Calculated properties

Calculations on Li3Mg6TiTaO12 (space group F222) with r2SCAN meta-GGA yield a magnetic moment per atom of 0.0 μB per atom.

Calculations on MgAgIn (space group F$\bar{4}$3m) with r2SCAN meta-GGA yield a magnetic moment per atom of 0.0 μB per atom.

Calculations on Cu$_{2}$Mo$_{4}$O$_{13}$ (space group P$\bar{1}$) (spin polarisation off) with r2SCAN meta-GGA yield a theoretical density of 4.51 g/cm3 and an E$_{coh}$ of 5.35 eV/atom.

Calculations on Hf8Zr8C12F9 (space group P-3m1) with DFT (PBEsol) yield a theoretical density of 8.75 g/cm3, an E$_{compound}$ − E$_{competing}$ phases of 27 meV atom⁻¹ and a density of states at the Fermi level of 0.13 per eV per atom.

With r2SCAN meta-GGA, we obtain for the (01-12) surface of NaTi2N3 (space group P-3m1) a VBM depth below vacuum of 4.3 eV.

With r²SCAN+rVV10, we obtain for GeTeSe (space group P$\bar{4}$) a magnetic moment per atom of 0.0 μB per atom.

With BEEF-vdW, on RPBE's structures, we obtain for the (01-12) surface of PdCu3Ga2 (space group P-3m1) (slab: large) a ΔE$_{ads}$ of H* (DFT, BEEF-vdW) of 0.00 eV, a CO adsorption energy (BEEF-vdW) of -0.63 eV and a BEEF-vdW adsorption energy of H relative to that of CO of 0.63 eV.

Calculations on Al(NH3)(NH2)F2 (space group Pc) with r²SCAN+rVV10 yield a volume per atom of 7 Å3/atom.

With r2SCAN meta-GGA, we obtain for a (112)-oriented Ta$_{2}$Si surface (space group I4/mcm) a specific surface energy of 2.7 J/m².

With HSE06 hybrid DFT, we obtain for Ba$_{2}$Sc$_{2}$(B$_{2}$O$_{5}$)(BO$_{3}$)$_{2}$ (space group C2/c) a calculated minimum direct band gap of 5.32 eV.

Calculations on ZrNbSi (space group I4/mmm) with RPA on RPBE's orbitals, for r²SCAN's lowest face yield a surface energy in the random phase approximation of 2.15 J/m².

With r2SCAN meta-GGA, we obtain for Ti$_{5}$PtZn$_{2}$ (space group P$\bar{4}$m2) (remark: the magnetic order is undecided) a maximum on-site magnetic moment of 0.79 Bohr magnetons, a net magnetization of 0.00 T, a magnitude of the spin polarization at the Fermi level of 0.00 % and an energetic preference for ferromagnetism over the lowest-lying alternative ordering of -2 meV per magnetic atom.